Calculated properties

formula & symmetry & case & functional & remark & result \\
\hline
Y$_{3}$GeTe$_{2}$ & C2/m & (010) slab, 19.0 Å thick layer & DFT-HSE06 & - & density of states within about 0.2 eV of the Fermi energy 0.333 states/eV per atom \\
La3Fe2B2N3 & I4/mmm & (100) surface, 7.3 Å film & DFT-PBEsol & - & density of states within about 0.2 eV of the Fermi energy 0.491 states/eV per atom; near-E$_{F}$ spin polarization -31.97 %; largest local spin magnetic moment μ$_{spin}$ 2.119 Bohr magnetons \\
Ag$_{4}$CuIn & P3m1 & - & DFT-PBEsol & - & density of states within about 0.2 eV of the Fermi energy 0.240 states/eV per atom; Voigt–Reuss–Hill shear modulus 21.76 GPa; Young's modulus E in the Hill approximation 61.11 GPa; single-crystal elastic constant C11 122.3 GPa; single-crystal elastic constant C12 102.2 GPa; single-crystal elastic constant C13 85.76 GPa \\
La$_{3}$Rh$_{2}$In$_{3}$ & P$\bar{6}$2m & (10$\bar{1}$0) slab, 6.6 Å thick layer & r²SCAN+SOC & doubtful & density of states within about 0.2 eV of the Fermi energy 0.717 states/eV per atom \\
ScV$_{2}$B$_{6}$ & P6/mmm & (10$\bar{1}$0) slab, 18.1 Å thick layer & DFT (LDA) & - & density of states within about 0.2 eV of the Fermi energy 0.312 states/eV per atom \\
Mo3Pd2N & P4132 & (001) surface, 10.2 Å film & DFT-HSE06 & - & density of states within about 0.2 eV of the Fermi energy 0.447 states/eV per atom \\
Zr$_{3}$SiN & Cmcm & (100) slab, 3.4 Å thick layer & DFT-PBEsol & - & density of states within about 0.2 eV of the Fermi energy 0.929 states/eV per atom \\
Pd$_{4}$Au & Immm & (001) slab, 20.8 Å thick layer & vdW-DF-cx & - & density of states within about 0.2 eV of the Fermi energy 1.922 states/eV per atom \\
VCr & Imma & (110) surface, 5.8 Å film & DFT-PBEsol & - & density of states within about 0.2 eV of the Fermi energy 1.254 states/eV per atom \\
Mn3Ge & Pm-3m & (311) surface, 6.5 Å film & DFT-HSE06 & - & density of states within about 0.2 eV of the Fermi energy 0.422 states/eV per atom; near-E$_{F}$ spin polarization -5.57 %; largest local spin magnetic moment μ$_{spin}$ 4.045 Bohr magnetons \\
YScCu$_{2}$Ga$_{2}$ & P$\bar{3}$m1 & - & HSE12 & - & density of states within about 0.2 eV of the Fermi energy 0.274 states/eV per atom \\
Ni$_{8}$Sb & I4/mmm & (001) slab, 3.6 Å thick layer & DFT-r2SCAN & - & density of states within about 0.2 eV of the Fermi energy 1.164 states/eV per atom; near-E$_{F}$ spin polarization -85.07 %; largest local spin magnetic moment μ$_{spin}$ 0.760 Bohr magnetons \\